Compound, Case, Functional, Result
the second transition state in the aqueous cleavage of the Ge-O bond of Ge(OH)3-OSiH3 (a cluster model of SiGe's oxide) by H3PO4, "no further explicit waters, etchant at 1 mol/L, associative path; at this point: Ge-O breaks", ωB97M-V/SMD//B3LYP-D4, Ge-O Wiberg bond order (bond to the leaving group) 0.10; intrinsic atomic orbital charge on the central Ge 1.79 e; intrinsic atomic orbital charge on the leaving O -0.87 e
the first intermediate in the aqueous cleavage of the Ge-O bond of GeF3-OSi(OH)3 (a cluster model of a silicate of Ge) by HF with H3O⁺, "3 further explicit waters, etchant at 1 mol/L, its parts already together, associative path; at this point: adduct", ωB97M-V/SMD//B3LYP-D4, Ge-O Wiberg bond order (bond to the leaving group) 0.70; intrinsic atomic orbital charge on the central Ge 1.93 e; intrinsic atomic orbital charge on the leaving O -0.98 e
the first transition state in the aqueous cleavage of the Ge-O bond of GeH3-OH by acid hydrolysis with H3O⁺, "3 further explicit waters, etchant at 1 mol/L, associative path; at this point: Ge-O forms and H transfer", ωB97M-V/SMD//B3LYP-D4, Ge-O Wiberg bond order (bond to the leaving group) 0.55; intrinsic atomic orbital charge on the central Ge 0.80 e; intrinsic atomic orbital charge on the leaving O -0.75 e; Ge-O Wiberg bond order (forming bond) 0.16
third transition state of the Ge-O bond rupture mechanism in the wet etching of GeO by aqueous OH⁻ (cluster model Ge(OH)-OGeOH), "3 further explicit waters, etchant at 1 mol/L, associative path; at this point: Ge-O breaks", ωB97M-V/SMD//B3LYP-D4, Ge-O Wiberg bond order (bond to the leaving group) 0.03; intrinsic atomic orbital charge on the central Ge 0.89 e; intrinsic atomic orbital charge on the leaving O -0.90 e